compound  space group  functional  result
Au2CaBaAsP  C2/m  r2SCAN  mean distance from As to its 3 nearest neighbours 2.621 Å; mean distance from P to its 3 nearest neighbours 2.488 Å
Li4Ba2Ca2SbAs3  Cm  HSE06  mean distance from As to its 3 nearest neighbours 2.660 Å; mean distance from Sb to its 3 nearest neighbours 2.737 Å
InB3As2Sb2  C2  r2SCAN  mean distance from As to its 3 nearest neighbours 2.149 Å
SnAs  C2/m  r2SCAN+rVV10  mean distance from As to its 3 nearest neighbours 2.653 Å